Simulation summary

Formula; Space group; Case; Theory; Remark; Result
SnFeU; P6̄2m; -; LDA; doubtful; "DOS within ~0.2 eV of EF 1.597 states/eV per atom; near-EF spin polarization 75.92 %; highest spin magnetic moment among all atomic sites 1.431 μB"
Mn4CoPtNi4; P4/m; -; v2-sregTM; not the ground state; "DOS within ~0.2 eV of EF 0.797 states/eV per atom; near-EF spin polarization 29.14 %; highest spin magnetic moment among all atomic sites 3.193 μB"
Al₄NiRu₃; Cmmm; uniaxial strain ∥ [001]: +1.6%; mBEEF; -; DOS within ~0.2 eV of EF 0.448 states/eV per atom
MoHfCN; P3m1; -; WC; -; DOS within ~0.2 eV of EF 0.382 states/eV per atom